Calculated properties

At the r²SCAN ΔSCF on r²SCAN+rVV10 geometries level, an O atom (bonded to C and Ti) of intact adsorbed Ti(OMe)4 on bare NiAl(110) (coverage 1.08 per nm²) (remark: its lab check passed, but had no case like this) shows an O 1s core-level binding energy (CLBE, Fermi-level reference, aligned to one measured peak) of 531.27 eV.
According to rev-vdW-DF2, the reaction W((CH3)3CN)(N(CH3)2)2* → W(N(CH3)2)2* + (CH3)3CN* on Si-terminated tetragonal WSi2(112) has a W–N distance in the transition state, breaking bond of 2.28 angstrom, a magnitude of the TS imaginary frequency with the slab atoms held fixed of 133 1/cm, a total net Bader charge of the adsorbed species in the TS geometry of -1.94 e and a zero-point energy contribution to the forward activation barrier of -0.07 eV.
According to scalar-relativistic ωB97M-V, an isolated neutral Mn–Sn atom pair (lowest-energy state found, with respect to the isolated atoms) (remark: not checked against measurements) has an interaction energy at a separation of 2.2 Å of -0.130 eV and an interaction energy at a separation of 2.4 Å of -0.793 eV.
At the HSE06+rVV10 on r²SCAN+rVV10 geometries level, one Mo atom on free-standing monolayer 1H-MoS2 with a vacancy of one Mo and all its six S neighbours (adsorption geometry, 74-atom sheet under periodic boundary conditions) shows a HOMO energy relative to the vacuum level on the atom's side of -6.04 eV and a lowest unoccupied eigenvalue aligned to the electrostatic vacuum potential on the atom's side of -5.31 eV.
At the ωB97X-D3(BJ) level, the transition state of the gas-phase silylation Ir(acac)(cod) + SiH4 → Ir(SiH3)(cod) + Hacac (singlet path, step 1 of 2; Hacac: acetylacetone (enol), acac: acetylacetonate, cod: 1,5-cyclooctadiene) shows an Ir–O distance (bond broken in the reaction) of 2.06 angstrom, a MBO of the Ir–O bond that breaks in the reaction of 0.80, a H–Si distance (bond broken in the reaction) of 1.51 angstrom, a MBO of the H–Si bond that breaks in the reaction of 0.80, an Ir–Si distance (bond formed in the reaction) of 2.86 angstrom and an Ir-Si Mayer bond order (bond formed by the reaction) of 0.27.
According to ωB97M-V without VV10//ωB97X-D3(BJ), gaseous CuCp(PMe3) (name: (cyclopentadienyl)(trimethylphosphine)copper) (remark: not checked against measurements) has an orientationally averaged static electronic polarizability of 21.5 Å3.
At the ωB97X-D3(BJ) level, the saddle point for the gas-phase GaF<sub>3</sub> + Si<sub>2</sub>H<sub>6</sub> → Ga(SiH<sub>3</sub>)F<sub>2</sub> + SiH<sub>3</sub>F silylation reaction (reaction path with spin multiplicity 1) shows a Ga···F separation in the bond undergoing cleavage of 1.90 angstrom, an order of the breaking gallium-fluorine bond from Mayer analysis of 0.52, a breaking Si-Si bond distance of 2.60 angstrom, a Mayer bond order of the scissile Si–Si bond of 0.63, a distance between the Ga and Si atoms of the bond being made of 2.47 angstrom and a Mayer bond order (MBO) of the Ga–Si bond being formed of 0.48.
At the r²SCAN-D4//PBE0-D3(BJ) level, the gas-phase reaction Rh(thd)(C2H4)2 + H2 → RhH(C2H4)2 + Hthd (thd: 2,2,6,6-tetramethyl-3,5-heptanedionato) (remark: not checked against measurements; the saddle lies below the separated products; oxidative addition wasn't searched) shows a one-step activation enthalpy at 298 K relative to the separated reactants of 115.3 kJ/mol.
According to ωB97X-D3(BJ), the gas-phase reaction Hf(CH3)2Cp2 + SiH3OH → Hf(OSiH3)(CH3)Cp2 + CH4 (second reactant: a molecular model of a lone silanol, in its smallest model; surface modeled: silica) has a Hf–C bond distance (reacting bond, first reactant) of 2.25 angstrom, a BO_Mayer(Hf–C) of the reacting bond in reactant 1 of 1.07, a Hf partial charge in the first reactant (Hirshfeld scheme) of 0.53 e, a second reactant's reacting H–O bond length of 0.96 angstrom and a MBO of the reacting H–O bond in reactant 2 of 0.94.
According to ωB97M-V//ωB97X-D3(BJ), the gas-phase dissociation GeEt2Cl2 → GeEtCl2 + C2H5 (remark: not checked against measurements) has an energy required to break the bond at T = 0 K of 3.20 eV.
At the LAK on r²SCAN geometries level, an O atom (bonded to 2 In and 2 Ga; 3.83 Å from the defect) at interstitial H (charge -1; as H on metal; nearest metals In at 1.8 Å, In at 2.2 Å, In at 2.5 Å, In at 3.0 Å and In at 3.1 Å) in amorphous indium-gallium oxide (3:1 In:Ga) (remark: such values missed their lab check; a learned potential made the glass; usually not the lowest form at this charge; the sign means little, as η is near 1) shows a C_Q(¹⁷O) of -2.95 MHz.
According to HSE06-D3(BJ)//r²SCAN+rVV10, the etch step (*Ge)2(*GeCl)SiCl + Cl(g) → (*Ge)2SiCl2 + *GeCl• (Cl• breaking the Si-Ge dimer bond, from the Si side; Ge in place of three of the site's Si neighbours) on Si(100)-(2×1) passivated with one Cl per dimer atom (two per dimer) (1.18 nm² surface cell) (remark: not checked against measurements; without the halogen atom's spin-orbit coupling) has a reactant adsorption energy before reaction (negative means binding) of -0.22 eV.